Computed values

| compound | case | theory | remark | result |
|---|---|---|---|---|
| NH₂- and NH-covered beta-phase Si₃N₄(0001) (6.0 and 6.0 per nm², respectively) | N atom (in a molecule with no bond to the surface; bonded to H, N and C; donating an H bond to N) of intact adsorbed benzotriazole, 0.67 nm⁻² coverage | r²SCAN ΔSCF on r²SCAN+rVV10 geometries | not checked against measurements | core-level N 1s binding-energy shift (relative to N bonded to H, C and N in gaseous benzotriazole) -2.26 eV; initial-state part of the N 1s shift (relative to N bonded to H, C and N in gaseous benzotriazole) -1.14 eV; final-state (screening) part of the N 1s shift (relative to N bonded to H, C and N in gaseous benzotriazole) -1.12 eV |
| Ru at the Σ9 (114)[1-10] symmetric tilt grain boundary in fcc Cu | one solute atom per 1.08 nm² | GGA-PBEsol | the same calculation in r2SCAN missed its lab check | segregation energy from a substitutional site in bulk Cu (negative if bound) (most stable site) -0.22 eV |